Calculated properties

formula; system; method; remark; result
SiGe (space group F-43m) doped with Sn to 1.5×10²¹ cm⁻³ (6.25% substitution of Si); neutral dopants arranged periodically in an ordered alloy, fixed undoped r2SCAN cell, without spin-orbit interaction; TASK on r2SCAN geometries; not checked against measurements; "Ec(L) − E_CBM in the undoped host 0.541 eV; Δ(EL − Ec) of the L conduction valley on doping 0.030 eV"
Nb-substituted In₂O₃ (Ia-3, 3.12% of In atoms replaced, dopant density 9.5×10²⁰ cm⁻³); neutral dopant in a periodic supercell, site coordinated by 6 O, undoped r2SCAN lattice parameters, site symmetry 2, without SOC; HSE06 on r2SCAN geometries; "not checked against measurements; another form is close in energy, and other methods may prefer it; its carriers just fill a band of the ordered array, and might be free in a random alloy"; "mean energy of the third-lowest Nb d level in the conduction band (above the valence band edge) 5.45 eV; bottom of the third-lowest Nb d level in the conduction band (above the valence band edge) 5.44 eV; top of the third-lowest Nb d level in the conduction band (above the valence band edge) 5.46 eV; filling of the third-lowest Nb d level in the conduction band 0.0 %; share on Nb of the third-lowest Nb d level in the conduction band 49 %"